Computed values

aqueous [Zr(C6H10NO4)(OH)(H2O)2], capped octahedral, singlet, ligand bound by 2 alcohol O, 1 amine N and 1 carboxyl O; ligand, in any protonation state: bicinate
functional: B3LYP-D4/C-PCM with no outer waters
longest bond length from Zr to water: 2.392 Å